DFT results

formula	space group	method	density of states within about 0.2 eV of the Fermi level [states/eV per atom]
Hg2Ga3AlIn2	Immm	OFR2	0.336